Computed values

Crystal	Method	Result
P63mc ZnO(10-10) on P-3m1 CaO2H2(0001)	r2SCAN+rVV10	work of separation 0.880 J/m²; shortest distance across 1.51 Å; interface dipole 2.92 eV
two-layer HfTiTe₄	r2SCAN+rVV10	normal stiffness 54.6 GPa/nm; shear stiffness 21.3 GPa/nm; gap between the layers' outermost nuclei 3.22 Å